Computed values

Within r2SCAN with a full core hole, an O atom (neighbours Ga at 1.82 Å (which has 4 O), Zn at 1.94 Å (5 O), Ga at 1.97 Å (5 O)) in amorphous indium gallium zinc oxide with an atomic ratio of In:Ga:Zn = 1:3:2 (quenched structure 5, no defects, broadening of 1 eV, energy axis shifted so the ZnO peak matches experiment) (remark: such values missed their lab check; a learned potential made the glass) is found to have a leading-edge position of the O K-edge XAS at σ_abs = 0.25 Mb of 532.41 eV, a centre of gravity of the oxygen K-edge X-ray absorption spectrum over 528–548 eV of 538.80 eV, a photon energy of the 1st of 3 absorption maxima at the oxygen K edge of 535.0 eV, an energy position of oxygen K-edge XANES peak 2 of 3 of 539.5 eV and an O K-edge XAS peak energy E_peak (3rd of 3) of 544.8 eV.

Within ωB97M-V/SMD//B3LYP-D4, the aqueous cleavage of the Si-O bond of Si(C(CH3)3)(CH3)2-OSiH3 (a cluster model of a silylated oxide or low-k film) by H3PO4 (with 3 extra water molecules treated explicitly, 1 mol L⁻¹ etchant, direct pathway involving no adduct) (remark: this method missed its lab check) is found to have a ΔE_elec of the reactant complex vs. separated reactants of -37.0 kJ/mol, an electronic energy of the transition state relative to the separated reactants (Si-O forms, Si-O breaks and 3 H transfers) of 65.8 kJ/mol and an E_elec(PC) rel. to isolated reactants of -48.3 kJ/mol.

Within GGA-PBEsol, substitutional Hf on the Pt site at the 1/2⟨110⟩ 60° dislocation in cubic Pt in Fm3̄m, No. 225 (Burgers vector b = 1/2⟨110⟩, ξ = ⟨110⟩, glide on (111), linear defect density of 1 per 8.3 Å) (remark: the same calculation in r2SCAN missed its lab check in other metals) is found to have a binding energy to the dislocation (positive = attractive) of 0.24 eV.

An N atom (in C2H6N; bonded to 2 C, and to Ti of the surface) of reacted Ta(NMe2)5 (split into C8H24N4Ta (on Si and Ti) and C2H6N (on Ti)) on clean C54-TiSi₂(001) (adsorbed at an areal density of 0.64/nm²) was studied in RPBE ΔSCF on r2SCAN+rVV10 geometries (remark: not checked against measurements; the thin slab distorts; the surface is metastable, as it has a lower form; other products may be lower), where its core-level N 1s binding-energy shift (relative to N bonded to 2 C and Ta in gaseous Ta(NMe2)5, a mean over 5 such atoms, after adding the adsorbate-free surface's work function) equals -1.52 eV.

the gas-phase protolysis Sc(Me-amd)Cp2 + HCl → ScCp2Cl + HMe-amd (HMe-amd: N,N'-dimethylacetamidine, Me-amd: N,N'-dimethylacetamidinate) was studied in ωB97X-D3(BJ), where its singlet TS entropy with respect to the isolated reactants (step 2 of 2, 298 K, 1 bar) equals -186.1 J/(mol K) and its ZPE contribution to ΔH‡ referenced to infinitely separated reactants (singlet channel, step 2 of 2) equals 19.2 kJ/mol.

A magnesium–nitrogen defect pair (Mg_Zn–N_O) in monoclinic indium gallium zinc oxide (InGaZnO₄) in P2/m, No. 10 (cation-ordered model, O sublattice site surrounded by 2 Ga + 2 Zn at 2.03 Å on average, spin moment 1 μB at charge +2 and 0 μB at charge +1, higher-energy local minimum at charge +2) was studied in HSE (remark: one charge is never the lowest (negative U); the pair isn't bound at some charges; such energies were too low in their lab check), where its vertical PL energy, conduction band electron captured by the defect at q = +2 equals 0.47 eV and its vertical photoionisation energy for hole release from charge state +2 equals 2.55 eV.

the aqueous cleavage of the Si-C bond of Si(OH)2F-CH2SiH3 (a cluster model of SiC or SiCO) by F⁻ with NH4⁺ (3 further explicit waters, etchant at 1 mol/L, its parts already together, associative path) was studied in LC-ωPBE-D3(BJ)/SMD//B3LYP-D4 (remark: this method missed its lab check), where its Gibbs energy of activation at 25 °C taken as the largest increase from the reactants or any preceding minimum equals 165.5 kJ/mol and its common logarithm of the transition-state theory (TST) rate per bond per second with 1 molar pre-associated etchant at 25 °C equals -16.2.

Within DD-r2SCAN, Y on Zr's site in monoclinic ZrO2 in P21/c (net spin 1 μB at charge 0 and 0 μB at charge -1) (remark: the same atoms are lower as another defect; such values missed their lab check) is found to have a vertical PL energy, conduction band electron captured by the defect at q = 0 of 3.72 eV.

Within rev-vdW-DF2, the reaction dmap* → CH3CHCH2N(CH3)CH3* + O* on Ni/Si-terminated NiSi(010) (axes b < a < c) (dmap: 1-dimethylamino-2-propoxide) (remark: not checked against measurements) is found to have an energy change of the surface reaction, each species adsorbed on its own of -1.19 eV.

Ir on 1L 1T-HfSe₂ (one adsorbed atom) was studied in transition-state theory on rev-vdW-DF2 (remark: the same calculation in r2SCAN+rVV10 missed its lab check on barriers; the prefactor is assumed, and may be tenfold off), where its per-path rate constant for hopping in the lowest-barrier direction at 25 °C equals 25000 s⁻¹, its per-path rate constant for hopping in the lowest-barrier direction at 100 °C equals 1.5e+06 s⁻¹, its per-path rate constant for hopping in the lowest-barrier direction at 250 °C equals 1.8e+08 s⁻¹ and its per-path rate constant for hopping in the lowest-barrier direction at 400 °C equals 2.7e+09 s⁻¹.

Within rev-vdW-DF2, the band of the antisymmetric N-H stretch of weakly hydrogen-bonded NH2 bonded to Si (one mode per cell) at the reacting site after the step N-H* + MoO2Cl2 → N-MoO2Cl* + HCl on Si(100)-(2×1), with one NH2 and one H on each dimer, and every NH2 on the same side of the row (1.2 nm² cell) (remark: not checked against measurements; the product may have lower forms) is found to have an out-of-plane IR intensity per cell of 0.7 km/mol.

Within r2SCAN+rVV10, an N atom (bonded to 2 H, and to 2 Cu of the surface) of intact adsorbed NH2 on uncovered (100) face of copper (adsorbed at an areal density of 0.99/nm²) is found to have a nitrogen–hydrogen bond length of 1.01 Å, a N–Cu(surf) bond length of 1.94 Å and a height above the topmost non-hydrogen atom of the adsorbate-free surface of 1.6 Å.

Within PBEsol ΔSCF on r2SCAN+rVV10 geometries, a Sn atom (in C8H25N4Sn; bonded to 4 N, and to N of the surface) of reacted Sn(NMe2)4 (turned into C8H25N4Sn (with H from the slab, on Hf and N)) on aminated m-HfO₂(001) with 3.8 bridging NH₂/nm² and 3.8 bridging OH/nm² (adsorbed at an areal density of 0.95/nm²) (remark: not checked against measurements; the surface is metastable, as it has a lower form; other products may be lower) is found to have a core-level shift ΔEB of Sn 3d5/2 referenced to Sn bonded to 4 N in isolated TDMASn molecules of -0.93 eV.

An O atom (bonded to N of the surface; accepting an H bond from O) of reacted O3 (split into O2 (on Si) and H2NO (with NH2 from the slab, with no bond to the surface)) on amorphous Si₂N₂O surface with NH₂, OH and NH densities of 1.7, 3.4 and 3.4 nm⁻², respectively (adsorbed at an areal density of 0.85/nm²) was studied in r2SCAN on r2SCAN+rVV10 geometries (remark: one small patch, and a learned potential made the glass; the surface is metastable, as it has a lower form; other products may be lower; less sure, as electrons probably drifted into a level that the hole pulls down), where its QTAIM charge of O in the presence of the core hole, including the hole's charge equals -0.29 e and its number of electrons gained by the adsorbate on core-hole formation from Bader analysis, which overestimates the charge transfer equals 0.56.

Within harmonic transition-state theory on optB88-vdW//rev-vdW-DF2, hydrogen transfer to the surface (SiH₃CH₃* → SiH₂CH₃* + H*) on Si-terminated CoSi₂(111) with an initial Si adatom density of 16.1 nm⁻² (1.12 nm² surface supercell) (remark: the same calculation in rev-vdW-DF2 missed its lab check on clean surfaces' barriers) is found to have a decadic logarithm of the forward rate coefficient in s⁻¹ at 200 °C of 5.2, a decadic logarithm of the forward rate coefficient in s⁻¹ at 300 °C of 6.3, a decadic logarithm of the forward rate coefficient in s⁻¹ at 400 °C of 7.1, a log10 of the reverse rate constant in s⁻¹ at 300 °C, per site at unit coverages of -0.5 and a log10 of the reaction probability per incident gas molecule at 300 °C of -5.7.

Within GGA-PBEsol, the band of the scissor of SH2 bonded to Zn (the lower in wavenumber of 2 such; one mode per cell) at the reacting site after the step S-H* + SiMe3(NMe2) → S-SiMe3* + HNMe2 on cubic (zinc-blende) ZnS(110) with H₂S adsorbed two-thirds molecularly and one-third dissociatively as SH and H, at one molecule per surface Zn site (1.2 nm² supercell) (remark: not checked against measurements; the product may have lower forms) is found to have an out-of-plane IR intensity per cell of 0.0 km/mol.

transition state 2 for aqueous-phase rupture of the Si–O bond by HF plus H₃O⁺ in a Si(OSiH₃)₂F-OSiH₃ cluster representing SiO₂ (3 further explicit waters, etchant at 1 mol/L, its parts already together, associative path; at this point: H transfer) was studied in B3LYP-D4/C-PCM, where its imaginary frequency (absolute value) equals 479 cm-1.

Within transition-state theory with Eckart tunneling on ωB97M-V//ωB97X-D3(BJ), the gas-phase ligand exchange TaHI4 + AlH3 → TaH2I3 + AlH2I (remark: not checked against measurements; in ωB97M-V at 300 °C it's limited by collisions, so only an upper bound; overstated, as the saddle lies below the reactants) is found to have a common logarithm of the limiting high-pressure reaction probability per collision at 100 °C of 0.0, a common logarithm of the limiting high-pressure reaction probability per collision at 200 °C of 0.0, a common logarithm of the limiting high-pressure reaction probability per collision at 300 °C of 0.0 and a common logarithm of the limiting high-pressure reaction probability per collision at 400 °C of 0.0.

Within ωB97X-D3(BJ), the reactant complex of the gas-phase abstraction Ru(EtCp)(dmpd) + F → Ru(CH3C(CH2)CHC(CH2)CH2)(EtCp) + HF (doublet; dmpd: 2,4-dimethylpentadienyl) is found to have an entropy minus the summed entropies of the isolated reactants, all at 1 bar and 298 K of -113.1 J/(mol K), a Ru–F bond length (additional bond between the reactants) of 1.97 Å, a Mayer bond order for the additional inter-reactant Ru-F bond of 0.62, a Hirshfeld charge of the first reactant fragment of 0.34 e and a net unpaired spin population on the atoms from the first reactant of 0.91.

Within r2SCAN+rVV10//rev-vdW-DF2, the dissociation of adsorbed CH₃CH₂OH into adsorbed CH₃CH₂O and H on Mo(110) with 1.7 preadsorbed ethylbenzene molecules per nm² (1.75 nm² cell, PhEt: ethylbenzene) (remark: the same calculation in rev-vdW-DF2 missed its lab check on clean surfaces' barriers; the search may have missed a lower arrangement of the layer) is found to have a forward barrier Ea,fwd, referenced to the adsorbed reactant of 0.14 eV and a reverse barrier height, Eb,rev, from products at infinite separation on the surface of 1.87 eV.

Within rev-vdW-DF2, solid Dy(thd)3(bipy) (P1̄ molecular crystal with 2 formula units in the primitive unit cell) (remark: this method missed its lab check on differences between like compounds; melting and decomposition are ignored; this method overstates metal-organics' vapor pressures, on average over tenfold; this functional's sublimation energies depend on the pseudopotentials) is found to have a decimal logarithm of the saturated vapour pressure in Pa at 25 °C of -12.5, a decimal logarithm of the saturated vapour pressure in Pa at 175 °C of -0.7, a decimal logarithm of the saturated vapour pressure in Pa at 225 °C of 1.6, a decimal logarithm of the saturated vapour pressure in Pa at 275 °C of 3.5 and a sublimation temperature at 1 Torr vapor pressure of 510 K.

Within RPBE on r2SCAN geometries, yttrium diffusion via vacancies in hexagonal tantalum silicide (TaSi₂) in P6₂22, No. 180 (on the Ta sublattice, in a pair with one Ta vacancy) (remark: not checked against measurements; an upper bound; activation energies built on it missed their lab check) is found to have a diffusion barrier along [001] of 5.49 eV, an upper bound on the 3D migration barrier of 5.50 eV and a peak energy of the highest impurity–vacancy exchange step, measured from the most strongly bound impurity–vacancy pair of 4.77 eV.

Within r2SCAN + one-dimensional multiphonon theory with HSE06 coupling, Se on Zn's site in zinc-blende ZnSe in F-43m (net spin 1 μB at charge +1 and 0 μB at charge 0) (remark: such values missed their lab check badly, and real capture can be far faster) is found to have a direct multiphonon hole capture cross-section at room temperature, charge state 0 of 7.5e-15 cm².

The band of the symmetric Si-C stretch of CH3 bonded to Si (one mode per cell) at the reacting site after the step N-H* + SiMe3(NMe2) → N-SiMe3* + HNMe2 on GaN(10-10), with one NH2 on each top Ga and one H on each top N (1.0 nm² cell) was studied in rev-vdW-DF2 (remark: the product may have lower forms), where its average length of the stretching bonds equals 1.888 Å.